## clean InAs(111)B-(2×2) surface, reaction HCl(g) → Cl* + H* (dissociative adsorption) at two atoms of one trimer (bare As and bare As), 1.92 nm² cell
transition-state theory on RPBE//r2SCAN+rVV10 results
remark: r2SCAN+rVV10 missed its lab check on barriers; a lower path may exist
log10 of the reaction rate per free site in s⁻¹ from the gas at 1 Torr and 400 °C: -5.7
log10 of the reaction rate per free site in s⁻¹ from the gas at 1 Torr and 550 °C: -4.1
log10 of the reaction rate per free site in s⁻¹ from the gas at 1 Torr and 700 °C: -2.9

## few-layer WS$_{2}$ (N = 3, stacking order AbA BcB CbC), sites lettered from the bottom, anions in capitals
rev-vdW-DF2 results
remark: not checked against measurements; this method probably binds layers somewhat too strongly
interlayer binding energy per interface: 22.61 meV/Å²

## amorphous InGaZnO_x (In/Ga/Zn molar ratio 2/1/3), O atom (bonded to 2 In and 2 Zn; 3.59 Å from the defect) at interstitial H (charge -1; as H on metal; nearest metals Zn at 1.9 Å, In at 1.9 Å, Zn at 2.1 Å, Zn at 2.2 Å and In at 3.4 Å)
r2SCAN results
remark: such values missed their lab check; a learned potential made the glass; usually not the lowest form at this charge; includes a lasting rearrangement of the glass
¹⁷O quadrupole coupling constant (C_Q): 3.20 MHz
quadrupolar asymmetry: 0.34

## ruthenium interstitial in amorphous SrTiO$_{3}$, charge +3, Fermi level at mid-gap, mean over cells' lowest sites
PBEsol on r2SCAN geometries results
remark: not checked against measurements; a learned potential made the glass; this method may prefer other sites
dissolution energy relative to bulk Ru: 2.40 eV
incorporation energy relative to an isolated Ru atom: -5.36 eV